Computed values

| compound | symmetry | system | method | ⟨δ⟩ relative to Ru metal [mm/s] |
|---|---|---|---|---|
| Sc6Ru5Pd | Immm | 99Ru Mössbauer spectrum | r2SCAN | -0.13 |
| Y3Ru4Si12 | Cmce | 99Ru Mössbauer spectrum | r2SCAN | -0.28 |
| V$_{3}$Ru$_{3}$Rh$_{2}$ | No. 47 | 99Ru nuclear gamma resonance (NGR) spectrum | r2SCAN | 0.08 |
| NiRu$_{2}$Pt | No. 25 | 99Ru nuclear gamma resonance (NGR) spectrum | r2SCAN | -0.04 |
| LiV4Ru5 | P4/mmm | 99Ru Mössbauer spectrum | r2SCAN | 0.06 |
| Sc$_{5}$Ru$_{4}$Au | No. 123 | 99Ru nuclear gamma resonance (NGR) spectrum | r2SCAN | -0.12 |
| V2FeRu3 | P4/mmm | 99Ru Mössbauer spectrum | r2SCAN | -0.01 |
| Ti$_{4}$NbRu$_{5}$ | No. 123 | 99Ru nuclear gamma resonance (NGR) spectrum | r2SCAN | 0.03 |